Calculations on vacancy-mediated migration of osmium in orthorhombic Ir1 Si1 in Pnma, orthorhombic (on Ir's site, paired with a vacancy of Ir, axes b < a < c) with optB86b-vdW on r2SCAN geometries (remark: not checked against measurements) yield a solute-vacancy binding energy (positive if they attract) of 0.07 eV. With DFT (r2SCAN), we obtain for an interstitial rhodium impurity in amorphous hydrogenated silicon-rich nitride (SiN:H, 13% H) (charge -1, mean over cells' lowest sites) (remark: this method missed its lab check; the glass is a bond-switching model) a distance from Rh to its nearest atom of 2.21 Å. With rev-vdW-DF2, we obtain for CH3CH2CH* on Al/Cu-terminated η2-CuAl(001), Miller indices in the b < c < a setting a shortest bond from adsorbate C to surface Al of 2.05 Å, a longest C-H bond length within the adsorbate of 1.11 Å and a C-C bond length within the adsorbate of 1.53 Å. With dielectric-dependent r2SCAN hybrid on r2SCAN geometries, we obtain for Cu substituting for Zn at an a-type threading edge dislocation (TED) in hexagonal O1 Zn1 in P63mc, hexagonal (Burgers vector 1/3⟨11-20⟩, line along [0001], glide plane (1-100), core structure: 8 ring, one defect per 10.4 Å of line) (remark: the same calculation in r2SCAN missed its lab check in Si) a binding energy to the dislocation (positive if they attract, charge 0) of 0.66 eV. With r2SCAN+rVV10, we obtain for layered hexagonal (held flat) Zn0.67Mg0.33O with S on 2.08% of the anion sites (stress-free, one quasi-random Zn32Mg16O47S cell) a volume per cation site of 22.53 Å³ and a c/a ratio of 1.269. With DLPNO-CCSD(T)/CBS//B3LYP-D4 plus ωB97M-V/SMD solvation, we obtain for the aqueous reaction Br2 + Al(OH)2(AsH2)(H2O) → AsH2Br + AlBr(OH)2(H2O) (undissociated molecules at 1 mol/L in pure water, no explicit solvent) (remark: checked against only a few measurements) a Gibbs energy of reaction at 25 °C of -263.1 kJ/mol. Calculations on O diffusion along the Σ17 (410)[001] symmetric tilt grain boundary in fcc Cu with RPBE (remark: the same calculation in r2SCAN missed its lab check) yield an energy of the substitutional O above the most stable state of O there of 0.29 eV and an energy of the interstitial O above the most stable state of O there of 0.00 eV. Calculations on the reaction SiH3CH3* → CH3* + SiH3* on Si-terminated Mo3Si(110) precovered with 3.7 PF3 per nm² (1.35 nm² cell) with rev-vdW-DF2 (remark: the layer rearranges into a higher form than its reference, and a lower one may exist) yield a C-Si distance in the transition state (breaking bond) of 2.25 Å, a magnitude of the transition state's imaginary frequency (rigid slab) of 275 cm-1, a net Bader charge on the adsorbate in the transition state of -0.48 e and a zero-point correction to the forward barrier of -0.05 eV. With RPBE//r2SCAN+rVV10, we obtain for the reaction O-H* + SnI4 → O-SnI3* + HI (first ligand exchange) on (101) face of α-cristobalite (SiO2) bearing 4.9 single silanols (≡Si–OH) per square nanometre (1.63 nm² cell) (remark: not checked against measurements) an adsorption energy before reaction (negative if bound) of 0.36 eV, a reaction energy (from the separated reactants to the separated products) of 1.03 eV, a reaction energy (from the separated reactants to the adsorbed products, before desorption) of 1.03 eV and a desorption energy of the gaseous product of 0.00 eV. With DFT (r2SCAN), we obtain for In_i migration in hexagonal GeO2 (path: the lowest for long-range travel along one line, charge +3) (remark: a rival form or path lies close; an unconfirmed saddle; not checked against measurements) a lowest principal value of the saddle's elastic dipole less the ground state's orientation average (positive if it expands the crystal) of -4.6 eV, a middle principal value of the saddle's elastic dipole less the ground state's orientation average (positive if it expands the crystal) of -1.7 eV and a highest principal value of the saddle's elastic dipole less the ground state's orientation average (positive if it expands the crystal) of 4.9 eV. With HSE06 ΔSCF on r2SCAN+rVV10 geometries, we obtain for an N atom (bonded to 2 C and Hf) of intact adsorbed HfCp(NMe2)3 on pristine am-InGaZnO4 surface (coverage 0.86 per nm²) (remark: not checked against measurements; one small patch, and a learned potential made the glass) a core-level N 1s binding-energy shift (relative to N bonded to 2 C and Hf in gaseous HfCp(NMe2)3, a mean over 3 such atoms) of 0.43 eV. With HSE06 on r2SCAN geometries, we obtain for an O atom (bonded to 1 In and 2 Ga at 1.86 to 2.26 Å) in amorphous In-Ga oxide (In:Ga = 1:2) (defect-free, quenched sample 3) (remark: such values missed their lab check; a learned potential made the glass) a quadrupole coupling C_Q of ¹⁷O of 5.65 MHz. With LAK on r2SCAN geometries, we obtain for a Zn atom (neighbours O at 1.93, 1.99, 2.00, 2.18 and 2.33 Å; nearest metal Ga at 2.97 Å; 5.13 Å from the defect) at an O vacancy (charge +1; the missing O was bonded to 3 Ga; nearest metals Ga at 1.9 Å, Ga at 2.1 Å, Ga at 2.9 Å, Ga at 3.0 Å and Zn at 3.5 Å) in amorphous oxide of Ga and Zn in the atomic ratio 5:1 (remark: a learned potential made the glass; this form is never the stable one in HSE06) a net s spin on the atom (in its PAW sphere) of 0.003 electrons, a net p spin on the atom (in its PAW sphere) of 0.002 electrons and a net d spin on the atom (in its PAW sphere) of 0.002 electrons. Calculations on lithium at the aluminum position in alpha-Al2O3 in R-3c, rhombohedral (charge -1, spin 1/2, about C1 symmetry, nucleus: O with 3 Al at 1.87 to 2.01 Å, with the most spin) with hybrid DFT (HSE06) yield a principal ¹⁷O hyperfine value (smallest in size) of 69.2 MHz, a principal ¹⁷O hyperfine value (middle in size) of 69.4 MHz, a principal ¹⁷O hyperfine value (largest in size) of -294 MHz and a core-polarization part of the isotropic ¹⁷O hyperfine coupling of 102 MHz. With hybrid DFT (HSE06), we obtain for the complex formed by interstitial lithium and tin at the hafnium position in m-HfO2 (net spin 0 μB at charge +1 and 1 μB at charge 0) (remark: one charge is never the lowest (negative U)) a mass-weighted displacement ΔQ between the charge states (+1/0) of 2.29 amu^½ Å and a largest displacement of an atom between the charge states (+1/0) of 0.25 Å. With r2SCAN+rVV10//rev-vdW-DF2, we obtain for the reaction Sc(N(CH3)2)3* → Sc(N(CH3)2)2* + N(CH3)2* on Al/Sc-terminated Al3Sc(111) precovered with 10.3 H per nm² (2.03 nm² cell) (remark: the same calculation in rev-vdW-DF2 missed its lab check on clean surfaces' barriers; the surface itself rearranges) an activation barrier from the adsorbed reactant of 0.99 eV.